Calculated properties

We ran DFT-PBE on Gd2S3 (space group Pnma) and found that its formation energy is -2.10 eV/atom.
When Cr$_{2}$GaK$_{4}$F$_{12}$ (space group I4$_{1}$md) is calculated with DFT-r2SCAN, the computed energy band gap is 0.85 eV.